DFT results

[rev-vdW-DF2] rhombohedral PtTe (R-3m), under uniaxial strain of -2.4% in the [1-100] direction: density of states within about 0.2 eV of the Fermi level = 0.515 states/eV per atom, mean Fermi velocity = 7.177 10⁵ m/s, energy relative to the unstrained cell = 3.408 meV/atom, uniaxial stress, positive in tension = -1.959 GPa
[SG4] BaRhIrSi2 (I-4m2): lowest optical phonon at the zone centre (negative if imaginary) = 104.2 cm⁻¹
[rVV10] monoclinic HfZrSe2Te2 (C2/m) (remark: without LO-TO splitting): highest zone-center phonon frequency = 213 cm-1
[DFT (PBEsol)] Ti2Ru3Ga (P4/mmm): elastic constant C44 = 88.69 GPa, Poisson's ratio (Hill average) = 0.296, longitudinal speed of sound in a polycrystal = 6.372 km/s, transverse speed of sound in a polycrystal = 3.429 km/s, elastic Debye temperature = 474.4 K
[DFT (r2SCAN)] monoclinic CdZn3W4O16 (P2): shortest distance from O to its first shell of neighbours = 1.783 Å, longest distance from O to its first shell of neighbours = 2.194 Å
[MS1] cubic CsTcF6 (Fm-3m): formation energy = -2.23 eV/atom
[hybrid DFT (HSE06)] Cs2H2FCl3 (Fmm2): lattice constant a = 8.864 Å, lattice constant b = 10.17 Å, lattice constant c = 10.36 Å, density = 2.797 g/cm³, mean distance to the nearest neighbour = 1.943 Å
[DFT (r2SCAN)] monoclinic BeMg3SeS3 (Cm) (remark: doubtful): hole mass (harmonic mean over directions) = 0.801 m_e